First-principles data

* hydroxylated m-ZrO₂(-111) surface (4.5 bridging OH/nm²), reaction [C4H10O3P]H* + HfCl4 → [C4H10O3P]HfCl3* + HCl at a full inhibitor layer of butylphosphonic acid (bound by BuPO3H2 + OH* → PC4H10O3* + H2O; 4.5 per nm²), less one molecule per cell,, 1.33 nm² supercell, gas pressure 10 Pa: transition-state theory on optB88-vdW//r2SCAN+rVV10 (remark: not checked against measurements; an unconfirmed saddle; the reference layer relaxed to a lower form; with estimated vibrations) Arrhenius activation energy of the reaction from the adsorbed state (250 °C) 0.47 eV, log10 of the rate constant of the reaction from the adsorbed state in s⁻¹ (250 °C) 7.7, log10 of the reaction probability per collision (250 °C) -3.0
* glassy InGaZnO₄, O atom (bonded to 1 In and 2 Ga; 2.37 Å from the defect) at an O vacancy holding two H (charge +2; as one H on metal and a hydroxyl; the missing O was bonded to 2 In and 1 Ga; nearest metals Ga at 1.8 Å, In at 2.1 Å, In at 3.0 Å, Ga at 3.7 Å and Ga at 3.7 Å): HSE06 on r2SCAN geometries (remark: such values missed their lab check; a learned potential made the glass) quadrupole coupling C_Q of ¹⁷O 5.86 MHz